First-principles data

We ran PBEsol on r2SCAN geometries on one impact of a neutral 50 eV Ar atom on hydroxylated m-HfO2 (-111) bearing 2.3 on-top and 2.3 bridge-bonded OH/nm², after replacement of OH by Cl at 3.1/nm² (incident normal to the surface, aimed at a point 0.1 Å from the highest Hf atom, on a line 1.87 Å from O at the top and 0.10 Å from Hf 1.0 Å under the top, slab at 0 K) (remark: not checked against measurements; the pseudopotentials make the closest collision's repulsion too high; one trajectory, not a mean; too near zero to tell its sign) and found that its residual energy change ΔE (relaxed slab and departed species at rest minus unperturbed slab and free projectile) is 0.13 eV. When the reaction Ca-O + HF → Ca-F + H-O of one molecule with one Ca-O bond in amorphous CaMgSi2O6 network (one representative site: d(Ca–O) = 2.43 Å, attacked Ca neighbors 7 O, leaving O neighbors 1 Si + 3 Ca, ∠Ca–O–X = 105°, 110°, 117° from this bond) is calculated with r2SCAN+rVV10 (remark: a learned potential made the glass; other bonds change too), the zero-point contribution to the precursor-state energy (referenced to the gas-phase molecule and pristine glass) is 0.06 eV, the ZPE of the transition state minus that of the free gas and the empty glass is 0.06 eV and the zero-point vibrational energy correction to the reaction energy (isolated molecule and bare glass as reactants) is 0.10 eV. We ran PBEsol on r2SCAN geometries on Ir interstitial in a-La2O3 (averaged over cells with only the lowest-energy site of each counted) (remark: not checked against measurements; a learned potential made the glass) and found that its (+2/+3) level relative to the valence band maximum is 1.03 eV and its (+1/+2) level relative to the valence band maximum is 1.63 eV. We ran PBEsol at r2SCAN's lattice on a defect pair of F on the Te site and a vacancy on the Cd sublattice in zincblende cadmium telluride (charge -1, Cs symmetry, local vibrational mode: the highest of 2, an asymmetric Cd-F-Cd stretch) and found that its ω_harm (64-site cell, 1 k-point) is 327 1/cm. When the band of the torsion of OH bonded to Si (one mode per cell) at the reacting site before the step O-HfBr3* + H → O-HfBr2* + HBr (earlier: HfBr4 binds at O-H and loses Br as HBr) on α-cristobalite SiO2(101) with 4.9 single silanols per nm² (1.6 nm² cell) is calculated with rev-vdW-DF2 (remark: such values missed their lab check in r2SCAN+rVV10), the harmonic wavenumber is 475 1/cm. We ran r2SCAN on HSE06 geometries on a defect pair of Ga on the Al site and Hf on the Al site in α-alumina (charge 0, spin 1/2, about C3 symmetry, nucleus: Al with 6 O at 1.84 to 1.99 Å, 3.37 Å from the atom with the most spin, mean of 3 alike) (remark: this charge is never the stable one) and found that its ²⁷Al CQ is -2.93 MHz and its site spin magnetisation (Voronoi-cell integration) is 0.001 electrons. When solid Gd(thd)3(C7H10N2) (C7H10N2 has SMILES CN(C)c1ccncc1) (molecular crystal in P21, 2 formula units in the primitive cell, hypothetical structure modelled on the Tb analogue) is calculated with rev-vdW-DF2 (remark: this method missed its lab check on differences between like compounds; this functional's sublimation energies depend on the pseudopotentials), the static sublimation energy without vibrational contributions is 219.0 kJ/mol, the ΔH_subl at 298 K (est., static energy less 2RT) is 214.0 kJ/mol, the cohesive energy of the crystal relative to unrelaxed molecules is 240.6 kJ/mol and the energy change on relaxing an isolated molecule from its crystal geometry is -21.6 kJ/mol. When Si/Ti-terminated TiSi(210) with one Si atom 0.7 Å below the surface replaced by Rh (axes labelled so that b < c < a) is calculated with BEEF-vdW on rescaled rev-vdW-DF2 geometries (remark: the same calculation in rev-vdW-DF2 missed its lab check on pure metals), the reaction energy ΔE for host + Rh(s) → Rh-substituted host + Si(s) is 0.76 eV and the impurity segregation energy, E(this site) − E(same site type 5.0 Å deep) is -0.29 eV. We ran PBEsol + Landauer transport on interstitial B at the Σ3 (112)[1-10] symmetric tilt grain boundary in L12 Al3Sc (1.22 solute atoms per nm²) (remark: the same calculation in r2SCAN missed its lab check on pure metals' clean boundaries; may not be converged) and found that its ΔγGB (specific resistance change from the clean GB) is 0.15 fΩ m², its area-normalized resistance is 1.89 fΩ m², its mean reflection coefficient for electrons is 51.6 % and its Landauer G/A is 0.2734 ×10¹⁵ S/m². When the reaction Al(dmap)(CH3)2* → Al(dmap)(CH3)* + CH3* on Al-terminated θ-CuAl2(001) precovered with 3.3 dmap per nm² (1.83 nm² cell, dmap: 1-dimethylamino-2-propoxide) is calculated with RPBE//rev-vdW-DF2 (remark: this method puts whole depositions too far uphill), the surface reaction energy ΔE, each adsorbate in its own cell is 1.04 eV. When an ordered monolayer of the sulfonic acid C18H38O3S (R-SO3H → RSO3* + H*, R = octadecyl, H* on a surface anion) on bare tetragonal SrTiO3(001), TiO2-ended (2.2 molecules per nm², 2 per cell) is calculated with rev-vdW-DF2, the number of gauche defects in the chains is 0 per cell, the mean number of surface anchoring bonds is 2 per molecule and the mean molecule–substrate oxygen–titanium bond distance is 2.07 Å. When interstitial Sb in cubic Y2O3 (Ia-3) (in the lowest form on its migration path) is calculated with DFT-r2SCAN (remark: a rival form or path lies close; not checked against measurements), the lowest eigenvalue of the elastic dipole tensor in charge state -1, with the Fermi level at the VBM (positive for lattice expansion) is 13.1 eV, the intermediate principal double-force moment of the defect (elastic dipole, positive = expansive), charge -1, Fermi level at the top of the valence band is 30.6 eV and the highest principal component of the elastic dipole tensor, P_max (charge state -1, Fermi level at the valence band maximum, positive for expansion of the host) is 36.0 eV. When N bound to the Nb vacancy in cubic niobium carbide (NbC) (#225) (5 Nb adjacent to N, host C shifted off the ideal sites, including the cost of creating the vacancy, N supplied by NH3 with H2 evolution, pure Nb as reference for the removed atom) is calculated with DFT-r2SCAN (remark: not checked against measurements; the defect's cell may have distorted, which slightly raises its energy), the solution energy without ZPE correction is 5.52 eV and the ZPE-corrected solution energy is 5.08 eV. When the silver-containing Σ = 3 (112)[1-10] symmetrical tilt boundary in face-centred cubic Rh (Rh-site substitution, solute areal density 1.41 nm⁻²) is calculated with PBEsol + Landauer transport (remark: the same calculation in r2SCAN missed its lab check on pure metals' clean boundaries; may not be converged), the ΔγGB (specific resistance change from the clean GB) is 0.018 fΩ m², the area-normalized resistance is 0.404 fΩ m², the mean reflection coefficient for electrons is 48.1 % and the Landauer G/A is 1.191 ×10¹⁵ S/m². When a Zn atom (bonded to 4 O; 4.00 Å from the defect) at an O vacancy with one H 2.1 Å away (charge -1; as H on metal; the missing O was bonded to 1 Ga and 2 Zn; the metals nearest to the vacant site are Ga at 1.5 Å, Zn at 1.6 Å, Zn at 1.9 Å, Ga at 3.3 Å and Zn at 3.4 Å) in amorphous In-Ga-Zn oxide (In:Ga:Zn = 1:1:4) is calculated with DFT-r2SCAN (remark: such values missed their lab check; a learned potential made the glass; it may ionize in a larger cell; metals trap two of the electrons, and in HSE06 such forms are almost never as stable as charge +1), the C_Q(⁶⁷Zn) is 13.6 MHz and the quadrupolar asymmetry parameter ηQ is 0.74. When gaseous SnF3 (name: tin trifluoride) is calculated with binary-encounter-Bethe (BEB) theory on G0W0 levels//ωB97X-D3(BJ) (remark: not checked against measurements), the total electron-impact ionization cross section at 100 eV is 6.80 Å², the total electron-impact ionization cross section at 200 eV is 6.05 Å², the total electron-impact ionization cross section at 500 eV is 3.92 Å² and the total electron-impact ionization cross section at 1000 eV is 2.47 Å².